O vacancy near the interface of HfO2/SiO2 on the Si(001) substrate, in amorphous SiO2, 2.2 Å from interface 1 with the upper Si(001) face, site coordinated by 2 Si
functional: HSE06 hybrid DFT
remark: one site in one model; not converged with the cell's size; this method missed its lab check
effective correlation energy U_eff at charge state +1: -0.08 eV

4H-SiC (#186), Fe replacing Si, 4H phase, 1×10²⁰ defects/cm³ on Si h sites, -1 charge state, spin moment 5 μB each, excluding scattering by free carriers
functional: HSE06 (partly with r2SCAN force constants) + T-matrix and Boltzmann transport
remark: the same calculation in r2SCAN missed its lab check on dopants that give free carriers; leaves out scattering by the defect's spin or reorientation
mean rate of pure mass-difference scattering of phonons by defects at 2 THz: 0.076 ns⁻¹
mean rate of pure mass-difference scattering of phonons by defects at 3 THz: 0.44 ns⁻¹
mean rate of pure mass-difference scattering of phonons by defects at 4 THz: 1.8 ns⁻¹
mean rate of pure mass-difference scattering of phonons by defects at 6 THz: 22 ns⁻¹
mean rate of pure mass-difference scattering of phonons by defects at 8 THz: 99 ns⁻¹
mean rate of pure mass-difference scattering of phonons by defects at 12 THz: 46 ns⁻¹

reaction H2O2 + GeH2(OH)(SiH3) → H2O + GeH2(OH)(OSiH3) in aqueous solution, non-ionized species at 1 mol·L⁻¹ in pure water, solvent not modeled explicitly
functional: LC-ωPBE-D3(BJ)/SMD//B3LYP-D4
remark: checked against only a few measurements
free energy of reaction ΔGr (T = 25 °C): -444.5 kJ/mol

the reaction cyclo[CH2CHCHCHCH2CHCHCH]* → cyclo[CH2CHCHCHCHCHCHCH]* + H* on Si-terminated PtSi(011) (axes b < a < c)
functional: RPBE//rev-vdW-DF2
activation energy from the adsorbed reactant: 0.74 eV

AlN (aluminum nitride), O replacing N complexed with a vacancy on the Al sublattice, charge -2, Cs symmetry, atom: the defect's O, with 3 Al as neighbours
functional: r2SCAN meta-GGA
Einstein frequency along the stiffest axis (all other atoms fixed): 627 cm-1
Einstein-oscillator wavenumber ν̃_E for one atom vibrating along its second-stiffest axis in an otherwise rigid lattice: 592 cm-1
single-atom vibrational frequency in the softest direction with all other atoms frozen: 374 cm-1

layered hexagonal (held flat) AlN with In on 16.7% of the cation sites, clamped to the wurtzite phase's (0001) plane at -2% biaxial strain, one quasi-random Al40In8N48 cell
functional: HSE06 on r2SCAN+rVV10 geometries
remark: this method missed its lab check
calculated band gap (counting any defect levels): 3.85 eV

the gas-phase reaction Bi(OMe)3 + NH3 → Bi(NH2)(OMe)2 + MeOH
functional: CCSD(T)//PBE0-D3(BJ)
remark: not checked against measurements; the barrier from the reactants' complex may be much higher
HTS − ΣH(separated reactants) at 298 K, one step: 38.8 kJ/mol

gaseous Mo(OEt)4
functional: PBE0-D3(BJ)
shortest Mo-O bond in the coordination sphere of the central atom: 1.881 Å
longest Mo–O coordination distance at the Mo center: 1.939 Å
IAO atomic charge at the Mo center: 1.56 e
Bader charge of the central Mo atom: 2.23 e